r2SCAN+rVV10 run on P4/mmm TiAlN2(001) [rock salt (100)]/Fdd2 Au2O3(010) interface finished: closest atomic contact across the interface = 1.67 Å, dipole potential step across the interface = -4.74 eV
r2SCAN+rVV10 run on TiAl(101) on Ti-ended PbTiO3(100) (tetragonal perovskite structure) finished: separation between the metal and substrate slabs = 1.34 Å
r2SCAN+rVV10 run on Sr-terminated SrHfO3(101)/Ti(0001) interface finished: separation between the metal and substrate slabs = 2.40 Å
r2SCAN+rVV10 run on P4/mmm TiAl(001)/Pnnm FeSe2(101) interface (remark: this method failed a lab check: work of separation) finished: work of separation per unit area = 3.33 J m⁻²
r2SCAN+rVV10 with HSE06 band edges run on P6/mmm ZrB2(10-11)/R-3m B6O(10-11) stack (remark: this method failed a lab check: a barrier's change between two metals on one substrate) finished: Schottky barrier height for electrons = 1.08 eV, Schottky barrier height for holes = 1.72 eV
r2SCAN with HSE06 band edges run on film of crystalline RuTi on a-HfO2, with 4.5 interfacial O atoms per nm² (remark: a learned potential made the glass; doubtful) finished: Schottky barrier height for holes = 3.887 eV
r2SCAN+rVV10 run on P-4m2 AlInP2(112) [zincblende (110)] on P-4m2 Ga2AsP(112) [zincblende (110)], fit 2 finished: work of separation per unit interface area = 1.94 J m⁻², minimum atom–atom separation across the interface = 2.35 Å, potential energy step across the interfacial dipole layer = -0.11 eV
r2SCAN+rVV10 with HSE06 band edges run on Pm-3m SrTiO3(110)/I-42d ZnGeAs2(110) heterointerface finished: valence-band edge of SrTiO3 above that of ZnGeAs2 = -3.32 eV, conduction-band edge of SrTiO3 above that of ZnGeAs2 = -1.00 eV
r2SCAN meta-GGA run on Ti2AlC on InGaP2(001) finished: γ_int = -0.33 J m⁻²
r2SCAN+rVV10 run on graphite-structured C(0001)/Sb(0001) interface finished: separation between the metal and substrate slabs = 3.68 Å
r2SCAN+rVV10 run on P-3m1 Co2AlSi2(11-20)/Fd-3m Ag2MoO4(110) interface finished: closest atomic contact across the interface = 1.74 Å, dipole potential step across the interface = 0.05 eV
HSE06 hybrid DFT run on F-43m ZnSe(110)/P-4m2 AlGaAs2(100) [zincblende (110)] heterointerface (remark: not checked against measurements) finished: valence-band edge of ZnSe above that of AlGaAs2 = -0.90 eV, conduction-band edge of ZnSe above that of AlGaAs2 = -0.32 eV
r2SCAN meta-GGA run on film of CoSi2 on Si(100), with In segregated at the interface finished: γ_int = 1.32 J m⁻²
r2SCAN+rVV10 run on Fm-3m HfN(100)/Fd-3m ScNi2(100) interface finished: work of separation per unit area = 3.07 J m⁻², closest atomic contact across the interface = 2.14 Å, work function of HfN minus that of ScNi2 = -1.83 eV
r2SCAN+rVV10 with HSE06 band edges run on tetragonal zirconia-structured HfO2(001)/Pd(111) interface finished: Schottky barrier height for electrons = 2.44 eV
dielectric-dependent PBE0 run on SiGe channel with an a-Tm2O3 dielectric (remark: a learned potential made the glass; this method failed its lab check; 4f levels left out) finished: calculated gate dielectric bandgap = 5.657 eV